Calculated properties

Mg3Ni4P4 in C2/m, neutral B interstitial, 33-atom cell, from the pure elements
functional: DFT (r2SCAN)
defect formation energy: 1.70 eV

(110)-oriented NiRu4Zr5 surface in P4/mmm, tetragonal, 6.8 Å thick film
functional: DFT (LDA)
E_vac − EF: 4.02 eV

TaOI2 in C2/m, monoclinic
functional: DFT (LDA)
calculated Eg^dir: 0.795 eV

Zr2Ti3C5 in Immm
functional: DFT (r2SCAN)
electronic density of states near the Fermi level (within about 0.2 eV): 0.132 states/eV per atom

Ba2KO6I in R-3, rhombohedral, neutral oxygen vacancy, 30-atom cell, μi = μi(pure element)
functional: DFT-PBEsol
defect formation energy: 2.43 eV

W in Im-3m, Y substituting for W, 1 in 32
functional: DFT (r2SCAN)
energy of substitution: 2.30 eV

C in Fd-3m, Ga substituting for C, 1 in 54
functional: v2-sregTM
remark: doubtful: the moment doesn't fit the electron count, so bands are partly filled on this k-mesh
net spin magnetization integrated over the cell: 0.773 μ_B
highest spin magnetic moment among all atomic sites: 0.133 μ_B

Mg2ZnO3 in P4/nmm, (001) surface, 12.7 Å film
functional: rigid-ion Morse (force field)
γ_surf: 1.05 J m⁻²

PtS2 in Fd-3m, (001) surface, 10.0 Å film
functional: DFT (r2SCAN)
γ_surf: 0.91 J m⁻²

Ge15Si in Fmm2, neutral Ge vacancy (site 3 of 5), 32-atom cell
functional: DFT (r2SCAN)
average displacement of first-nearest-neighbor atoms away from the defect site: -0.257 Å
maximum atomic displacement in the host lattice: 0.319 Å

Zn3BeSe4 in P-43m, cubic, antimony dopant on a zinc site, 1 out of 12
functional: DFT-PBEsol
net spin magnetization integrated over the cell: 1 μ_B
highest spin magnetic moment among all atomic sites: 0.296 μ_B

NiAs-type SnPt in P63/mmc, hexagonal, titanium dopant on a platinum site, 1 out of 16
functional: DFT (r2SCAN)
electronic density of states near the Fermi level (within about 0.4 eV): 0.395 states/eV per atom